With rev-vdW-DF2 on r2SCAN+rVV10 geometries, we obtain for one Mo atom on free-standing pristine monolayer 1T-SnS2 (remark: not checked against measurements; assumes that the spin changes freely; a lower state that displaces an atom of the sheet isn't counted) a permeation barrier across the sheet, referenced to the lowest-energy site of 1.92 eV. With r2SCAN+rVV10, we obtain for W adatom on a free-standing 1T-TiS₂ monolayer containing a single top-layer S vacancy (remark: not checked against measurements; a lower path may be missing; assumes that the spin changes freely; at its deepest site the atom has taken the place of one Ti, which it pushed off) a permeation barrier across the sheet, referenced to the lowest-energy site of 2.14 eV.